Computed values

Y2ThFeC3 (space group P4/mmm), (112) surface / r²SCAN / E<sub>surf</sub> 1.39 J m⁻²
LaTaON<sub>2</sub> (space group Ima2, orthorhombic), (0 1 1) surface plane / r2SCAN+rVV10 / E<sub>surf</sub> 1.75 J m⁻²
Cu(SCN)<sub>2</sub> (space group P-1, triclinic), (1 1 -1) surface plane / r2SCAN+rVV10 / E<sub>surf</sub> 0.19 J m⁻²
Cs<sub>4</sub>HgCdAsP (space group R3m, rhombohedral), (10-11) surface plane / r²SCAN / E<sub>surf</sub> 0.13 J m⁻²
Cm<sub>6</sub>NiSb<sub>2</sub> (space group Immm, orthorhombic), (0 0 1) surface plane / r²SCAN / E<sub>surf</sub> 0.69 J m⁻²
ZnIn<sub>2</sub>Sb<sub>2</sub>Te (space group P3m1, trigonal), (0001) surface plane / r2SCAN+rVV10 / E<sub>surf</sub> 0.19 J m⁻²
LaAl7V6O18 (space group R-3), (02-21) surface / r²SCAN (remark: may be polar) / E<sub>surf</sub> 1.39 J m⁻²
Fe2Ni (space group Pnma), (210) surface / r²SCAN / E<sub>surf</sub> 2.30 J m⁻²
Sr<sub>2</sub>MgP<sub>2</sub> (space group Cmc2<sub>1</sub>, orthorhombic), (1 3 0) surface plane / r2SCAN+rVV10 / E<sub>surf</sub> 0.85 J m⁻²
VW (space group Pm-3m), (211) surface / r²SCAN / E<sub>surf</sub> 3.43 J m⁻²
PbS<sub>2</sub> (space group P-3m1, trigonal), (0001) surface plane / r2SCAN+rVV10 / E<sub>surf</sub> 0.16 J m⁻²
Fe<sub>5</sub>Co<sub>3</sub> (space group Im-3m, cubic), (2 1 1) surface plane / r²SCAN / E<sub>surf</sub> 2.91 J m⁻²